Computed values

When a complex of nitrogen at the oxygen position and fluorine at an interstitial site in m-HfO2 (charge -1, spin 1/2, on the O site with 3 Hf at a mean 2.08 Å, about C1 symmetry, nucleus: Hf with 6 O at 2.07 to 2.31 Å, 1 N at 2.10 Å and 1 F at 2.25 Å, 2.1 Å from the atom with the most spin) is calculated with PBEsol on HSE06 geometries (remark: this charge is never the stable one; the isotropic part lacks core polarization), the isotropic component of the ¹⁷⁷Hf hyperfine tensor is 4.49 MHz and the ¹⁷⁷Hf anisotropic hyperfine parameter b (A∥ = a + 2b) is 2.26 MHz.